Task: estimate the SevenNet-l3i5 (machine-learned potential) result for the (100) surface of Mg2Rh2Al (P4/mbm) (6.3 Å film).
Answer: surface energy 1.68 J/m²

Q: What does PET-OMat-S (machine-learned potential) give for the rutile-type CrO₂ (100) surface (6.6 Å film)?
A: The surface energy is 1.23 J/m².

Q: What does r2SCAN give for the Cu₂GaTi₃ (110) surface (P4/mmm) (7.9 Å film)?
A: The surface energy is 1.82 J/m².

Q: What does r2SCAN give for the CaGePt (101̄0) surface (P6̄2m) (18.2 Å film)?
A: The surface energy is 1.03 J/m².